Crystal	Case	Functional	Remark	Result
a free-standing (010) film of 6 cation layers cut from monoclinic (P21/c) ZrO2	with 4 H2O taken up on each face per 27 Å² cell	r2SCAN+rVV10	not checked against measurements	mean bond length in cation layer 1 (counted from the surface, mean of both faces) 2.146 Å; mean bond length in cation layer 2 (counted from the surface, mean of both faces) 2.144 Å; mean bond length in cation layer 3 (counted from the surface, mean of both faces) 2.143 Å
a free-standing (110) film of 6 cation layers cut from tetragonal (P42/nmc) HfO2	indexed on a 3.6 × 3.6 × 5.2 Å cell, 2×1 cell, bare, held to its symmetry	r2SCAN+rVV10	not checked against measurements; keeps its phase only while its symmetry is held	mean bond length in cation layer 1 (counted from the surface, mean of both faces) 2.072 Å; mean bond length in cation layer 2 (counted from the surface, mean of both faces) 2.138 Å; mean bond length in cation layer 3 (counted from the surface, mean of both faces) 2.141 Å
unsupported 5-cation-layer Hf0.5Zr0.5O2 (-111) slab cleaved from the monoclinic P21/c phase	alternating Hf and Zr planes, 6 H2O adsorbed per 44 Å² cell on each surface	r2SCAN+rVV10	not checked against measurements; some molecules are loosely bound and turn easily; sensitive to the arrangement of H	mean bond length in cation layer 1 (counted from the face with the higher vacuum level) 2.144 Å; mean bond length in cation layer 2 (counted from the face with the higher vacuum level) 2.133 Å; mean bond length in cation layer 3 (counted from the face with the higher vacuum level) 2.134 Å; mean bond length in cation layer 4 (counted from the face with the higher vacuum level) 2.132 Å; mean bond length in cation layer 5 (counted from the face with the higher vacuum level) 2.144 Å